First-principles data

compound; symmetry; method; result
Cu1 Ir9 V2; P4/mmm; DFT (r2SCAN); "⟨V_Bader⟩(V) 8.3 Å³; ⟨V_Bader⟩(Ir) 15.5 Å³; ⟨V_Bader⟩(Cu) 9.8 Å³"
B2 Ga1 Ta3; P63/mmc; DFT (r2SCAN); "⟨V_Bader⟩(Ta) 13.5 Å³; ⟨V_Bader⟩(Ga) 19.3 Å³; ⟨V_Bader⟩(B) 12.0 Å³"
Ca2 Cu1 N1 Se1; P4/mmm; DFT (r2SCAN); "⟨V_Bader⟩(Ca) 13.1 Å³; ⟨V_Bader⟩(Cu) 16.4 Å³; ⟨V_Bader⟩(N) 15.0 Å³; ⟨V_Bader⟩(Se) 33.6 Å³"
Ce3 N2 Sb2; C2/m; DFT (r2SCAN); "⟨V_Bader⟩(Ce) 19.7 Å³; ⟨V_Bader⟩(Sb) 37.6 Å³; ⟨V_Bader⟩(N) 14.3 Å³"
Ca2 Pt1 Rh3 Si4; P-4m2; DFT (r2SCAN); "⟨V_Bader⟩(Ca) 12.6 Å³; ⟨V_Bader⟩(Rh) 21.4 Å³; ⟨V_Bader⟩(Pt) 23.0 Å³; ⟨V_Bader⟩(Si) 13.7 Å³"
Mg3 Pd4 Sc2; P-3m1; DFT (r2SCAN); "⟨V_Bader⟩(Sc) 11.0 Å³; ⟨V_Bader⟩(Mg) 6.5 Å³; ⟨V_Bader⟩(Pd) 28.6 Å³"
MoN2; P63/mmc; DFT (r2SCAN); "⟨V_Bader⟩(Mo) 10.8 Å³; ⟨V_Bader⟩(N) 8.8 Å³"
HfVRu2; Fm-3m; DFT (r2SCAN); "⟨V_Bader⟩(Hf) 12.1 Å³; ⟨V_Bader⟩(V) 10.3 Å³; ⟨V_Bader⟩(Ru) 19.2 Å³"
Se1 Sr2 Te1; R3m; r2SCAN+rVV10; "⟨V_Bader⟩(Sr) 20.6 Å³; ⟨V_Bader⟩(Te) 51.1 Å³; ⟨V_Bader⟩(Se) 43.2 Å³"
F3 Mn2 O1; Pnma; r2SCAN+U; "⟨V_Bader⟩(Mn) 9.1 Å³; ⟨V_Bader⟩(O) 14.3 Å³; ⟨V_Bader⟩(F) 13.6 Å³"
Au1 O1 Se1 Y1; P4/nmm; DFT (r2SCAN); "⟨V_Bader⟩(Y) 13.7 Å³; ⟨V_Bader⟩(Au) 20.1 Å³; ⟨V_Bader⟩(O) 12.8 Å³; ⟨V_Bader⟩(Se) 26.8 Å³"
Se1 Te1 Zr1; P3m1; r2SCAN+rVV10; "⟨V_Bader⟩(Zr) 14.2 Å³; ⟨V_Bader⟩(Te) 38.2 Å³; ⟨V_Bader⟩(Se) 32.7 Å³"
F6 Fe1 Sn1; C2/m; r2SCAN+U; "⟨V_Bader⟩(Fe) 9.6 Å³; ⟨V_Bader⟩(Sn) 9.2 Å³; ⟨V_Bader⟩(F) 16.0 Å³"
C6I2F4; P21/c; r2SCAN+rVV10; "⟨V_Bader⟩(C) 9.0 Å³; ⟨V_Bader⟩(I) 41.7 Å³; ⟨V_Bader⟩(F) 15.1 Å³"
C10H12ClN3O; P-1; r2SCAN+rVV10; "⟨V_Bader⟩(C) 9.0 Å³; ⟨V_Bader⟩(H) 5.5 Å³; ⟨V_Bader⟩(O) 17.0 Å³; ⟨V_Bader⟩(N) 13.3 Å³; ⟨V_Bader⟩(Cl) 34.3 Å³"
Bi2 Hf1 Ti3; C2/m; DFT (r2SCAN); "⟨V_Bader⟩(Hf) 19.3 Å³; ⟨V_Bader⟩(Ti) 15.6 Å³; ⟨V_Bader⟩(Bi) 36.8 Å³"
Ba8 Pd1 Pt3; R-3m; r2SCAN+rVV10; "⟨V_Bader⟩(Ba) 44.9 Å³; ⟨V_Bader⟩(Pd) 43.0 Å³; ⟨V_Bader⟩(Pt) 43.8 Å³"
C4H13NO6P2Zn; P-1; r2SCAN+rVV10; "⟨V_Bader⟩(N) 15.9 Å³; ⟨V_Bader⟩(H) 4.9 Å³; ⟨V_Bader⟩(Zn) 10.3 Å³; ⟨V_Bader⟩(C) 9.4 Å³; ⟨V_Bader⟩(P) 3.4 Å³; ⟨V_Bader⟩(O) 16.8 Å³"
B1 Br3 C2 Gd4; P21/m; DFT (r2SCAN); "⟨V_Bader⟩(Gd) 17.3 Å³; ⟨V_Bader⟩(B) 10.4 Å³; ⟨V_Bader⟩(C) 18.0 Å³; ⟨V_Bader⟩(Br) 32.8 Å³"
Fe1 Pt1 Sn2 Ta2; I-42d; DFT (r2SCAN); "⟨V_Bader⟩(Ta) 16.1 Å³; ⟨V_Bader⟩(Fe) 15.6 Å³; ⟨V_Bader⟩(Pt) 24.2 Å³; ⟨V_Bader⟩(Sn) 20.4 Å³"
Ga2Sn3Br8; C2/m; r2SCAN+rVV10; "⟨V_Bader⟩(Ga) 25.2 Å³; ⟨V_Bader⟩(Sn) 24.0 Å³; ⟨V_Bader⟩(Br) 38.8 Å³"
Ac1 Ce2 K3 Se6; C2/m; r2SCAN+rVV10; "⟨V_Bader⟩(K) 21.9 Å³; ⟨V_Bader⟩(Ce) 21.7 Å³; ⟨V_Bader⟩(Ac) 25.8 Å³; ⟨V_Bader⟩(Se) 41.6 Å³"
C13H12HgN8; P-1; r2SCAN+rVV10; "⟨V_Bader⟩(Hg) 20.1 Å³; ⟨V_Bader⟩(C) 10.0 Å³; ⟨V_Bader⟩(N) 14.2 Å³; ⟨V_Bader⟩(H) 6.4 Å³"
BaPd2PtGa4; R-3m; DFT (r2SCAN); "⟨V_Bader⟩(Ba) 29.0 Å³; ⟨V_Bader⟩(Pd) 20.9 Å³; ⟨V_Bader⟩(Pt) 19.4 Å³; ⟨V_Bader⟩(Ga) 16.8 Å³"